DFT results

When CuGeMn₂ in P4/mmm, #123 is calculated with PBEsol+DMFT, the maximum long-time d-shell magnetic moment in the paramagnetic phase is 3.042 μ_B and the maximum short-time (τ = 0) d-shell moment is 3.318 μ_B.
When Co₂Ge₂Y in P4/nmm, #129 is calculated with GGA-PBEsol, the minimum optical phonon frequency ω_min at the Γ point (imaginary modes negative) is 84.27 1/cm.
We ran TASK on AgCl₃Na₂ (110) in I4/mmm, #139 (t_film = 11.1 Å) and found that its VBM depth below vacuum is 5.42 eV.
When La₂OSn (100) in P4/nmm, #129 (t_film = 9.4 Å) is calculated with HSE06, the theoretical energy band gap is 0.00 eV.
When Pd₂Sc₂Sn (0001) in R3̄m, #166 (t_film = 9.8 Å) is calculated with HSE06, the near-Fermi-level density of states (DOS, window half-width ≈ 0.2 eV) is 0.603 states/eV per atom.
When PdPt₂Ti₂ (100) in P4/mbm, #127 (t_film = 7.3 Å) is calculated with rMS-RPBEl (remark: doubtful: it includes the strain energy of another functional's geometry), the surface energy σ is 2.22 J/m^2.
We ran r²SCAN-L on a neutral sulfur-site vacancy (site 1 of 2) in S₃Sc₄ in Cmmm, #65 (simulation box of 28 atoms) and found that its near-Fermi-level density of states (DOS, window half-width ≈ 0.4 eV) is 0.653 states/eV per atom.
We ran r²SCAN on the neutral gallium self-interstitial in Al₄GaRhSc in P4/mmm, #123 (28-atom supercell, referenced to the pure elements) (remark: doubtful: a label or description may not fit the structure that was computed) and found that its E_form is 1.99 eV.
We ran HSE06 on AsRhTe in Pca2₁, #29 and found that its theoretical direct gap Eg,dir is 1.461 eV.
We ran GGA-PBEsol on the (311) surface of α-Sn in Fd-3m (5.9 Å film, hydrogen-capped) and found that its VBM depth below vacuum is 5.02 eV.
When a neutral aluminum-site vacancy (site 1 of 3) in Al₉LaY₂ in C2/m, #12 (simulation box of 36 atoms) is calculated with r²SCAN, the mean outward relaxation of the nearest neighbours around the defect is -0.097 Å and the maximum host-atom displacement is 0.109 Å.
When Mg substituting for Pb in rock-salt PbSe in Fm-3m (1 in 16) is calculated with r²SCAN, the length of lattice vector a is 6.147 Å, the average distance from the dopant site to its 6 nearest neighbors is 2.891 Å and the ΔV_atom/V_atom is -1.685 %.
In the lab, undoped BeSe (adamantine, F-43m) shows a band gap of 4.3 eV (300 K). When an iodine-for-selenium substitution in BeSe in P4/nmm, #129 (site fraction 1/16) is calculated with r²SCAN+D4, the theoretical maximum gap around the Fermi energy is 2.991 eV and the theoretical HOMO-LUMO gap is 0.000 eV.
When Ag₂AuIn₂Pd₂ in C2/m, #12 is calculated with vdW-DF3-opt1, the near-Fermi-level density of states (DOS, window half-width ≈ 0.4 eV) is 0.327 states/eV per atom.
When Ba2CaAl2P4 in C2/m is calculated with LDA (remark: doubtful: it includes the strain energy of another functional's geometry), the enthalpy of formation is -1.07 eV/atom.
When the (010) surface of YZr5N6 in C2/m (14.6 Å film) is calculated with r²SCAN, the surface energy σ is 2.98 J/m^2.